Simulation summary

| crystal | symmetry | functional | result |
|---|---|---|---|
| Na2InVCl6 | P1 | r2SCAN+U+rVV10 | conduction-band density-of-states effective mass 4.4 m_e; conduction band effective density of states N_c at 300 K 2.3e+20 cm^-3; splitting between the lowest CB and the next like-spin CB 1.36 eV; separation between the spin-up and spin-down conduction band minima 1.28 eV; m_h* 2.8 m_e; m_dh* 3.0 m_e |
| Ba2CdTeO6 | #148 | DFT-r2SCAN | electron band mass 0.28 m_e |
| Y2Rh5Ga4 | #69 | DFT-r2SCAN | electronic DOS at the Fermi energy 0.46 per eV per atom |
| Sc3Zr3MnAs2 | #189 | DFT-r2SCAN | PDOS(E_F) of scandium 3d orbitals per eV per atom of Sc 0.49; PDOS(E_F) of zirconium 4d orbitals per eV per atom of Zr 1.02; PDOS(E_F) of manganese 3d orbitals per eV per atom of Mn 0.38; PDOS(E_F) of arsenic 4s orbitals per eV per atom of As 0.004; PDOS(E_F) of arsenic 4p orbitals per eV per atom of As 0.060 |